DFT results

MnO8Rh2S [#10] by OFR2 => density of states within about 0.4 eV of the Fermi level 0.362 states/eV per atom, spin polarisation near the Fermi level 8.92 %, largest spin moment on one atom 2.722 μB
C2GeSi4 [#160], (0001) in-plane biaxial strain of +1.5%, no out-of-plane cell relaxation by PBEsol => density of states within about 0.4 eV of the Fermi level 0.199 states/eV per atom, energy relative to the unstrained cell 3.752 meV/atom, mean in-plane stress, positive in tension 2.986 GPa
Ge3Ru6SiW2 [#107] by LDA => density of states within about 0.4 eV of the Fermi level 0.503 states/eV per atom
C2N5Nb4Ta3 [#160], external pressure of 4 GPa by r2SCAN => density of states within about 0.4 eV of the Fermi level 0.362 states/eV per atom